DFT results

uncovered TiN(100) vs. amorphous Si3N4 functionalized with NH2 at 4.3/nm² and NH at 4.3/nm², initial uptake of bis(ethylcyclopentadienyl)ruthenium after the inhibitor 1,3-dimethylimidazol-2-ylidene (100 Pa; a full layer wherever it stays), precursor partial pressure 10 Pa | transition-state theory on r²SCAN+rVV10 (no better than guessing on published processes) (remark: this method missed its lab check on sticking probabilities; first steps on ideal surfaces, not a film's selectivity; one patch of a glass that a learned potential made; the limits are for a further step that takes 1 s or no time; the slab has a lower form; this approach missed its lab check on selectivity; uptake on Si3N4 is rough; uptake on TiN(100) is rough) | lower limit of log10(uptake rate on TiN(100) / uptake rate on Si3N4) at 150 °C 16.6 | upper estimate of the log10 relative uptake rate, TiN (100) versus Si3N4, at 150 °C 21.8